Computed values

LAK predicts that orthorhombic HfTi3Si4 (space group Pmn21) (Pmn21 order with 40% unlike pairs) (remark: doubtful: it includes the strain energy of another functional's geometry) has a configurational energy relative to the ordered P21/m structure containing 30% unlike pairs of -1.242 meV per atom.